Simulation summary

Within r2SCAN, Al6AsN5 (P31m) is found to have a density of 3.573 g/cm³, a mean distance to the nearest neighbour of 1.936 Å, a lattice constant a of 5.634 Å, a lattice constant c of 5.188 Å, a mean distance from N to its 4 nearest neighbours of 1.921 Å and a mean distance from As to its 4 nearest neighbours of 2.360 Å.
Within vdW-DF2, Al on the Si site in palladium silicide (#129) (1 in 8) (remark: doubtful: it includes the strain energy of another functional's geometry) is found to have a substitution energy of -1.17 eV.
Sc substituting for Ti (12-fold site) in Ti5Co2 (P-1) (1 in 20) was studied in LDA, where its density of states within about 0.4 eV of the Fermi level equals 1.114 states/eV per atom.
The neutral Mg vacancy (next to 4 Mg and 4 Zr) in Mg2ZrRh (#216) (32-atom cell) was studied in AM05, where its density of states within about 0.4 eV of the Fermi level equals 0.726 states/eV per atom.
Within PBEsol, Pd7Ag6(10-11) surface (#166) (8.8 Å film) is found to have a density of states within about 0.2 eV of the Fermi level of 0.705 states/eV per atom.
Within r²SCAN0, Mg2CuF8 (C2/m) is found to have a largest spin moment on one atom of 0.880 μB and a median energy of the optical transitions of 3.827 eV.
Cd on the In site (site 3 of 5) in In5GaP2Sb4 (#1) (1 in 10) was studied in HSE06, where its substitution energy equals 0.76 eV.
CaCuIn2 (#63) was studied in BLYP (remark: doubtful: it includes the strain energy of another functional's geometry), where its energy of formation equals -0.27 eV/atom.